- Th3Si2 [P4/mbm], +1% biaxial strain in the (100) plane: r²SCAN+SOC near-Fermi-level density of states (DOS, window half-width ≈ 0.2 eV) 0.795 states/eV per atom
- SnTiSrBaO₆ [Pmmm, #47], at 5 GPa: PBE (remark: without LO-TO splitting) maximum zone-center phonon frequency (no LO-TO splitting) 765 1/cm